Computed values

amorphous SiO2 functionalized with Si-CH3 at 4.1 groups per nm², etch step (*O)2Si(CH3)2 + HF(g) → (*O)SiF(CH3)2 + *OH (HF breaking the Si-O back bond), cleavage of the 1.65 Å bond of the Si initially coordinated by O at 1.64 and 1.65 Å and C at 1.84 and 1.85 Å, cell area 1.45 nm² | r²SCAN+rVV10 (remark: one patch of a glass that a learned potential made; one site of one small amorphous model) | zero-point correction to the activation barrier (from the adsorbed state) -0.04 eV | zero-point correction to the transition-state energy (relative to the separated reactants) 0.02 eV | zero-point correction to the adsorption energy before reaction 0.06 eV
reaction of water with GeH(GeH3)2-H (a cluster model for germanium) that breaks the Ge-H bond in aqueous solution, 1 further explicit water, in pure water, direct path with no adduct | r²SCAN-D4/SMD//B3LYP-D4 (remark: this method missed its lab check; ωB97M-V's barriers for Ge and SiGe are far above those from measured etch rates) | Gibbs energy barrier at 25 °C (largest rise from the reactants or any minimum reached first) 202.0 kJ/mol | log10 of the Eyring rate per bond in s⁻¹ (25 °C, in pure water) -22.6